Crystal & Symmetry & System & Functional & Remark & Adsorption energy of CO by HSE06 [eV] \\
\hline
PtSnS(010) surface & Pca2$_1$ & slab: large & the study of adsorption in HSE06 (starting from r2SCAN+rVV10's structures) & - & -0.92 \\
Mg$_2$NiF$_6$(110) surface & P4$_2$/mnm & - & the study of adsorption in HSE06 (starting from r2SCAN's structures) & - & -0.64 \\
La$_4$Pd$_2$ThTe$_8$(100) surface & I$\bar{4}$ & slab: large & the study of adsorption in HSE06 (starting from r2SCAN+rVV10's structures) & - & -0.62 \\
BeTe (beryllium telluride) & F$\bar{4}$3m & (110) face & the study of adsorption in HSE06 (starting from r2SCAN's structures) & - & -0.71 \\
YBi$_2$CuO$_4$Cl$_2$(001) surface & I$\bar{4}$m2 & slab: large & the study of adsorption in HSE06 (starting from r2SCAN's structures) & - & -0.82 \\
Cu$_2$ReCl$_6$(0001) surface & P$\bar{3}$ & slab: large & the study of adsorption in HSE06 (starting from r2SCAN's structures) & - & -0.50 \\
Y4Pt9Al24 & Amm2 & (100) surface & the study of adsorption in HSE06 (starting from r2SCAN's structures) & on one of two sides that nearly tie & -0.67 \\
AgCuZnSiS$_4$(110) surface & I$\bar{4}$ & slab: large & the study of adsorption in HSE06 (starting from r2SCAN's structures) & - & -0.63 \\